DFT results

Vanadium substituting for silicon complexed with a hydrogen interstitial in 4H-silicon carbide (4H, Q = -1, close to C_3v symmetry) was studied in HSE06 at r2SCAN's lattice, where its bond length H-V (at the defect) equals 1.659 Å.